1. Ag3AsS4 in Pmn2_1, (100) surface plane, 3.9 Å thin film: r²SCAN surface energy 0.4 J/m²